First-principles data

Ta(NH₂)(HF)F₃* decomposition to Ta(NH₂)F₃* and HF* over the N-terminated (101̄1) facet of epsilon-TaN; rev-vdW-DF2 (remark: freeing the products takes more than this barrier; a reactant or product has no intact minimum); Ta-F distance in the transition state (breaking bond) 3.50 Å; magnitude of the transition state's imaginary frequency (rigid slab) 28 cm-1; net Bader charge on the adsorbate in the transition state -0.65 e; zero-point correction to the forward barrier -0.01 eV
tetragonal In₄La₃Ge (I4/mcm, no. 140), geometry optimized at the r²SCAN level; r²SCAN with spin–orbit coupling; product ρλ of resistivity and mean free path (constant mean free path, along a) 32.6 ×10⁻¹⁶ Ω m²; product ρλ of resistivity and mean free path (constant mean free path, along c) 29.8 ×10⁻¹⁶ Ω m²; product ρλ of resistivity and mean free path (constant mean free path, from the conductivity's mean over directions) 31.6 ×10⁻¹⁶ Ω m²
Zn vacancy decorated with 2 H near the a-HfO₂/a-InGaZn₄O₇ heterointerface, a-InGaZn₄O₇ side of interface 1, d = 2.2 Å; HSE06 hybrid DFT (remark: one site in one model; includes a wider rearrangement of the stack; not checked against measurements); binding energy (positive if bound) relative to 2 free H atoms (Fermi level at the CBM of amorphous InGaZn4O7) 6.38 eV
rutile polymorph of TiO₂, (110) film clamped to the lattice of WO2, space group Imma; HSE06 on r²SCAN+rVV10 geometries (remark: not checked against measurements); calculated band gap 3.64 eV
step from cyclo[CCHCHCH(O)CHCH]* and O* (initial state) to cyclo[CCCHCH(O)CHCH]* and OH* (final state) on the Mo(110) facet; harmonic transition-state theory on rev-vdW-DF2 (remark: this method missed its lab check on barriers); log10 of the forward rate constant in s⁻¹ (200 °C, per site at unit coverages) -1.0; log10 of the forward rate constant in s⁻¹ (300 °C, per site at unit coverages) 1.4; log10 of the forward rate constant in s⁻¹ (400 °C, per site at unit coverages) 3.2; log10 of the backward rate constant in s⁻¹ (300 °C, per site at unit coverages) 6.2
m-hafnium oxide, interstitial carbon, charge -1, spin 1/2, about C1 symmetry, nucleus: Hf with 7 O at 2.05 to 2.24 Å, 4.79 Å from the atom with the most spin; r²SCAN on HSE06 geometries (remark: this charge is never the stable one); net spin on the atom (in its Voronoi cell) 0.005 electrons
Ti substituting for Al at the Σ9 (221)[11̄0] symmetric tilt grain boundary in CsCl-type NiAl, A = 0.74 nm² per solute; GGA-PBEsol (remark: not checked against measurements; the cut leaves faces that lie above the crystal's plain ones); Rice-Wang change in the work of separation per solute atom (negative if embrittling) (solute at its most stable site on either fracture surface) 0.20 eV
the gas-phase dissociative electron attachment e⁻ + HNEt2 → CH3CH2NHCH2 + CH3⁻, parent molecule: diethylamine; r²SCAN-D4//ωB97X-D3(BJ) (remark: not checked against measurements); thermochemical threshold energy at 0 K 3.24 eV